Simulation summary

Calculations on Co<sub>3</sub>Si<sub>2</sub> (space group P-3m1) with DFT (r2SCAN) yield a cell volume per atom of 11.2 Å^3/atom.
With r2SCAN+rVV10 shifted to the HSE06 gap, we obtain for cysteine (space group P2<sub>1</sub>/c) a static index of refraction (electronic only) of 1.64, a high-frequency dielectric constant of 2.70, a real part of the complex refractive index at 589 nm of 1.66, a static electronic birefringence of 0.066, a birefringence at 589 nm of 0.070 and an Abbe no. of 48.